Calculated properties

Within harmonic transition-state theory on r2SCAN+rVV10//rev-vdW-DF2, the step in which adsorbed CH3C(O)2CHC(CH)O and adsorbed O react to give adsorbed CH3C(O)2CHC(C)O and adsorbed OH on Rh(100) (remark: the same calculation in rev-vdW-DF2 missed its lab check on barriers) is found to have a log10 of the forward rate constant in site⁻¹ s⁻¹ at 200 °C and unit coverages of 1.5, a log10 of the forward rate constant in site⁻¹ s⁻¹ at 300 °C and unit coverages of 3.4, a log10 of the forward rate constant in site⁻¹ s⁻¹ at 400 °C and unit coverages of 4.8 and a log10 of the reverse rate coefficient in s⁻¹ per surface site at 300 °C, for unit coverages of the reacting species of 2.3.

A surface Cu atom (bonded to O, and to O of the adsorbate; 0.6 Å below the adsorbate-free surface's top heavy atom) beside reacted CF3COOH (split into C2F3O2 (on Cu) and H (on O)) on bare, unpassivated (111) Cu2O (coverage 0.81 × 10¹⁴ cm⁻²) was studied in r2SCAN on r2SCAN+rVV10 geometries (remark: another termination may be more stable; the surface is metastable, as it has a lower form; includes a rearrangement of the slab; other products may be lower), where its initial-state Bader charge of Cu (no core hole) equals 0.58 e and its net Bader charge of the core-ionized copper atom, core-hole charge included equals 1.14 e.

Within HSE06 hybrid DFT, an arsenic-on-oxygen substitution in α-Ga2O3 (q = +5, off-site relaxation to a geometry resembling As_i + neighboring vacancy) is found to have an interatomic distance between As and the 4th nearest of the gallium atoms neighboring it or its starting position of 3.19 Å.

thermal atomic layer deposition of Pt on Pt(111) from PtF6 and CH3CH(CH3)OH, with PtF6 dosed first (doses: 10 Pa for 2 s then 100 Pa for 10 s, with 5 s purges) was studied in a mean-field microkinetic model on optB88-vdW//rev-vdW-DF2 (worse than guessing on published processes) (remark: this model missed its lab check; no growth of Pt, with solid C favoured; that may be false, as this functional puts deposition too far uphill), where its net Pt growth per cycle at 300 °C equals 0.00 atoms/nm².

Within ωB97M-V/SMD//B3LYP-D4, the second intermediate in the aqueous cleavage of the Si-O bond of Si(OH)F2-OSiH3 (a cluster model of SiO2) by water (4 further explicit waters, in pure water, associative path; at this point: adduct) is found to have a Wiberg bond order between the central Si and the leaving O of 0.68, an IAO charge on the central Si atom of 1.95 e and an IAO charge on the leaving O of -1.03 e.

An O atom (bonded to 3 In; 3.90 Å from the defect) at interstitial H (charge -1; as a hydroxyl; nearest metals Ga at 2.3 Å, In at 2.7 Å, In at 2.8 Å, In at 2.9 Å and In at 3.1 Å) in amorphous oxide of In and Ga in the atomic ratio 3:1 was studied in r2SCAN meta-GGA (remark: such values missed their lab check; a learned potential made the glass; metals trap two of the electrons, and in HSE06 such forms are almost never as stable as charge +1; includes a lasting rearrangement of the glass), where its ¹⁷O QCC (C_Q) equals -3.34 MHz and its quadrupolar asymmetry equals 0.86.

Within rev-vdW-DF2, H in place of one Nb atom 2.2 Å below the Nb(110) surface (H sits at the side of the vacancy, whose formation is included) (remark: this method missed its lab check on pure metals; metastable, as a structure with a displaced host atom lies over 1 eV lower) is found to have a ΔE_sub for H replacing Nb, gas-phase ½ H2 and solid Nb references of 2.24 eV and a segregation energy relative to the equivalent site 4.6 Å below the surface (negative if this site is favored) of 0.19 eV.

An O atom (bonded to 2 Ga and 1 Zn; 3.56 Å from the defect) at an O vacancy (charge 0; the missing O was bonded to 3 Ga; nearest metals Ga at 1.6 Å, Ga at 1.7 Å, Ga at 2.1 Å, Zn at 2.8 Å and Ga at 3.0 Å) in amorphous Ga-Zn oxide (Ga:Zn = 5:1) was studied in LAK on r2SCAN geometries (remark: such values missed their lab check; a learned potential made the glass), where its ¹⁷O QCC (C_Q) equals 5.32 MHz.

Within HSE06 hybrid DFT, an oxygen vacancy neighboring a carbon-on-oxygen substitution in HfO2 [Pca21] (charge +3, spin 1/2, on the O site with 3 Hf at a mean 2.10 Å and the O site with 4 Hf at a mean 2.18 Å, about C1 symmetry, nucleus: O with 3 Hf at 2.03 to 2.14 Å, 2.66 Å from the atom with the most spin) (remark: the electron may be partly the host's own) is found to have an isotropic hyperfine interaction with the oxygen-17 nucleus of -16.2 MHz, a ¹⁷O anisotropic HFCC A_aniso (A∥ = A_iso + 2A_aniso) of -5.33 MHz, a ¹⁷O quadrupole coupling constant of 1.96 MHz, a η_EFG of 0.40, a Voronoi spin population of the atom of 0.038 electrons and a s-projected spin magnetization within the atom's PAW sphere of 0.002 electrons.

A hydroxyl's O at an O vacancy holding two H (charge +2) in a-InGaZnO (In:Ga:Zn = 2:1:3) was studied in HSE06 ΔSCF on r2SCAN geometries (remark: a learned potential made the glass; without the cell's charged background, about 0.2 eV higher per unit of positive charge; some sites include a lasting rearrangement of the glass), where its O 1s BE shift vs. the defect-free film's O mean (average of 7 sites) equals 1.55 eV, its XPS binding-energy shift of O 1s from the oxygen average in the defect-free film (lowest value among 7 sites) equals 1.11 eV and its maximum ΔE_B(O 1s) over 7 sites, referenced to the mean for O in the defect-free film equals 2.03 eV.

Ru on N's site in free-standing monolayer h-BN was studied in r2SCAN+rVV10 (remark: the conduction band edge is a weakly bound state; such values missed their lab check), where its charge-state transition level (0/+1) under the CBM equals 4.90 eV and its charge-state transition level (-1/0) under the CBM equals 2.00 eV.

Within DFT (PBEsol), the band of the bend of CH bonded to two C and Hf (the 2nd highest in wavenumber of 6 such; 2 modes per cell) at the reacting site before the step O-Hf(C5H5)2Cl* + H2O → O-Hf(C5H5)2(OH)* + HCl (earlier: HfCp2Cl2 binds at O-H and loses Cl as HCl) on low-cristobalite SiO2(101) (single-silanol coverage: 4.9 nm⁻²) (simulation cell of 1.6 nm²) (remark: not checked against measurements; rough, from few k-points) is found to have an in-plane infrared intensity I_x + I_y per cell of 1.4 km/mol.

Within transition-state theory on RPBE with PBEsol's prefactor, a single Pt adatom at a close-packed step of Ta(110) (remark: the same calculation in r2SCAN+rVV10 missed its lab check on barriers) is found to have a rate constant k(25 °C) per path for descent of the step by hopping of 6.1e-05 s⁻¹, a rate constant k(100 °C) per path for descent of the step by hopping of 0.11 s⁻¹, a rate constant k(250 °C) per path for descent of the step by hopping of 620 s⁻¹ and a rate constant k(400 °C) per path for descent of the step by hopping of 72000 s⁻¹.

The reaction Ga-O + NH3 → Ga-NH2 + H-O of one molecule with one Ga-O bond in a-InGaZnO4 (attack on Ga with 5 O ligands, at one bond of length 2 Å selected for a low TS, leaving O attached to 2 Ga and 2 In at 93°, 100° and 121° relative to the bond) was studied in transition-state theory on r2SCAN+rVV10 (remark: not checked against measurements; a learned potential made the glass; other bonds change too; the search is unsure in glasses with a metal; rough, as the saddle's unstable mode wasn't resolved; the attacked bond doesn't fully break; no tunnelling or back reaction), where its log10 of the rate in s⁻¹, normalized per bond, at the equilibrium gas loading for 1 bar and 400 °C equals 2.1 and its log10 of the rate in s⁻¹, normalized per bond, at the equilibrium gas loading for 1 bar and 900 °C equals 3.3.

A nitrogen vacancy neighboring a manganese-on-gallium substitution in wurtzite GaN (charge 0, spin 5/2, about Cs symmetry, nucleus: Ga with 4 N at 1.94 to 1.97 Å, 5.13 Å from the atom with the most spin) was studied in PBEsol on HSE06 geometries (remark: the isotropic part lacks core polarization), where its ⁶⁹Ga isotropic hyperfine coupling equals 7.75 MHz and its ⁶⁹Ga anisotropic hyperfine parameter b (A∥ = a + 2b) equals 0.68 MHz.

the gas-phase protolysis IrCl3 + HCOOH → Ir(HCOO)Cl2 + HCl was studied in ωB97M-V//ωB97X-D3(BJ) (remark: this method missed its lab check on activation energies; strong spin-orbit coupling is left out), where its 298 K activation enthalpy for the triplet channel measured from the separated-reactant asymptote equals -19.3 kJ mol⁻¹.